Calculated properties

aqueous [RuOF₅]⁻ ion, octahedral structure, 2S + 1 = 1 by B3LYP-D4/C-PCM with no outer waters (remark: a closed shell was kept, though an open one is lower) → length of the Ru–F bond 1.913 Å, ruthenium–oxo bond distance 1.622 Å
[RuF₂(OH)(H₂O)₃] in water, oct., spin mult. 2 by B3LYP-D4/C-PCM with no outer waters → length of the Ru–F bond 1.993 Å, Ru–OH bond length 1.939 Å, shortest Ru–OH2 bond length 2.111 Å, d_max(Ru–OH2) 2.156 Å
[RuF₂(H₂O)₄]²⁺(aq), octahedral, S = 1 by B3LYP-D4/C-PCM with no outer waters → length of the Ru–F bond 1.860 Å, Ru–O(water) bond distance 2.027 Å
aqueous [RuO2F(OH)(H2O)], trigonal bipyramidal, triplet by B3LYP-D4/C-PCM with no outer waters → length of the Ru–F bond 1.933 Å, ruthenium–oxo bond distance 1.710 Å, Ru–OH bond length 1.867 Å, Ru–O(water) bond distance 2.115 Å